First-principles data

We ran hybrid DFT (HSE06) on ZnNaCsS2 (C2/c) (ε_[100] = -3%, uniaxial) and found that its mean atomic volume is 26.5 Å^3/atom.
We ran DFT-PBEsol on GeBi2Te4 (I-4m2) and found that its heat of formation is -0.05 eV/atom. In the lab, GeBi2Te4 (R-3m) shows a formation enthalpy of -0.2218 eV/atom (298 K, EMF).
When AlTeS (P2_1/c) (+4.5% shear deformation between [010] and [001]) is calculated with DFT-PBEsol, the calculated band-gap energy is 0.00 eV.
When PtBa2O2F2 (I4/mmm) is calculated with SevenNet-l3i5 (machine-learned potential), the mean atomic volume is 18.1 Å^3/atom.